Heusler InPd₂Mn by MACE-MPA-0 (machine-learned potential) → atomic volume 16.5 Å³ per atom
SnZnAg₂Ba (Imm2) by DFT-r2SCAN → atomic volume 24.9 Å³ per atom
Pd3CuAu2In6 (R-3) by SevenNet-l3i5 (machine-learned potential) → atomic volume 21.5 Å³ per atom
PbSrBa₂Se₄ (P2/m), +2.25% biaxial strain in the (001) plane by PET-OMat-S (machine-learned potential) → atomic volume 34.7 Å³ per atom
Ra2LaPO6 (Fm-3m) by DFT-PBEsol → atomic volume 14.1 Å³ per atom
Ba₂AlNbO₆ (barium aluminum niobate) (Fm3̄m), at 1.5 GPa by PET-MAD-S 1.6 (machine-learned potential) → atomic volume 12.6 Å³ per atom
PtAu₂Sc₃ (P4/mmm) by DFT (LDA) → atomic volume 17.9 Å³ per atom
IrBaGe (P4/nmm), +3% biaxial strain in the (001) plane by DFT-PBEsol → atomic volume 25.5 Å³ per atom
ZnMg₃O₄ (P6̄m2) by WC → atomic volume 11.3 Å³ per atom
Pt7Ag (Fm-3m) by DFT-r2SCAN → atomic volume 15.4 Å³ per atom
GaScSe₂Te (Imm2) by WC → atomic volume 25.3 Å³ per atom
NbTiZrN₃ (I4mm) by DFT-HSE06 → atomic volume 10.7 Å³ per atom
Zn₂CdS₂Se (C222) by DFT-PBEsol → atomic volume 19.7 Å³ per atom
NbP₂ (niobium diphosphide) (C2/m) by PET-OMat-S (machine-learned potential) → atomic volume 16.3 Å³ per atom
Ga₂AsN (P4̄m2) by MS-B86bl → atomic volume 16.7 Å³ per atom
Sr2CaPbTe4 (P2/m) by DFT-r2SCAN → atomic volume 35.8 Å³ per atom